{"formula": "NiSi (nickel monosilicide)", "sg": "Pnma", "case": "unsupported 0.77-nm-thick nanosheet with (100) faces, made, 12 atomic layers, both faces Si-terminated and cut 0.87 Å above the next Ni layer, with 5.4 Cl atoms/nm² adsorbed in an ordered layer on the top face", "xc": "RPBE on rescaled r2SCAN geometries", "remark": "this method missed its lab check on elements' work functions", "WF (avg. of top and bottom faces) [eV]": 4.67}
{"formula": "tetragonal SnO2 (P42/mnm) with 4.17% of the Sn atoms replaced by Ce (1.1×10²¹ cm⁻³)", "case": "periodic array of neutral dopants, at the undoped r2SCAN lattice, no spin-orbit coupling", "xc": "r2SCAN meta-GGA", "remark": "not checked against measurements", "ΔE_VBM (doped minus undoped, host cores aligned) [eV]": -0.010, "VBM spectral weight [%]": 98, "VBM weight on Ce [%]": 0.0, "CBM energy of the doped crystal relative to the pristine CBM, after alignment at the host cores [eV]": 0.252, "CBM spectral weight [%]": 89, "Ce contribution to the conduction band minimum [%]": 0.4}
{"formula": "4H-silicon carbide", "sg": "P6_3mc", "case": "O_i–C_i complex, 4H polytype, charge -1, spin 1/2, about Cs symmetry, nucleus: Si with 4 C at 1.83 to 1.89 Å, 2.61 Å from the atom with the most spin, mean of 2 alike", "xc": "DD-PBE0 on HSE06 geometries", "remark": "the isotropic part lacks core polarization", "isotropic hyperfine constant a(²⁹Si) [MHz]": -103, "anisotropic part b of the silicon-29 hyperfine interaction (where A∥ = a + 2b) [MHz]": -7.63}
{"formula": "RhSi", "sg": "Pnma", "case": "interstitial N, most stable site, N next to 3 Si and 1 Rh", "xc": "r2SCAN meta-GGA", "nearest N–Si separation [Å]": 1.72, "nearest N–Rh separation [Å]": 2.01, "separation of the nitrogen atom from the closest ideal N-neighboring silicon lattice site [Å]": 1.23}
{"formula": "aqueous cleavage of the B-O bond of [B(OH)3-OSiH3]⁻ (a cluster model of borosilicate glass) by H3PO4", "case": "3 further explicit waters, etchant at 1 mol/L, dissociative path", "xc": "PBE0-D3(BJ)/SMD//B3LYP-D4", "remark": "this method missed its lab check", "Gibbs energy of activation at 25 °C taken as the largest increase from the reactants or any preceding minimum [kJ mol⁻¹]": 43.2, "log10(k_Eyring/s⁻¹) per bond at 25 °C with 1 mol/L etchant": 5.2}
{"formula": "amorphous indium-zinc oxide (2:1 In:Zn)", "case": "In atom (bonded to 6 O; 3.68 Å from the defect) at an O vacancy (charge +2; the missing O was bonded to 3 In; nearest metals In at 2.2 Å, In at 2.4 Å, In at 2.6 Å, In at 3.2 Å and Zn at 3.3 Å)", "xc": "r2SCAN meta-GGA", "remark": "not checked against measurements; a learned potential made the glass; without the cell's charged background, about 0.2 eV higher per unit of positive charge; with the core hole its sign may differ", "initial-state In 1s core-level binding energy shift relative to the In average in the defect-free film [eV]": -0.28, "initial-state contribution to the In 1s binding energy shift, referenced to the same atom with no defect present [eV]": 0.12}
{"formula": "gas-phase dissociative ionization e⁻ + Hnacnac → CH3NHCCHC(CH3)NCH3⁺ + CH3 + 2 e⁻", "case": "parent molecule: N,N'-dimethyl-2,4-pentanediimine (enamine)", "xc": "ωB97M-V//ωB97X-D3(BJ)", "thermochemical threshold at 0 K [eV]": 10.08}
{"formula": "C6H6 adsorbed on Ni(111)", "xc": "rev-vdW-DF2", "remark": "this method missed its lab check", "adsorption energy E_ads (negative = bound) [eV]": -1.79, "formation energy with CH4(g) and H2(g) as reference states [eV]": 4.57}